Calculated properties

compound  space group  theory  volume [Å³/atom]
Ca$_{4}$NSbTe  Cmcm  DFT (r2SCAN)  26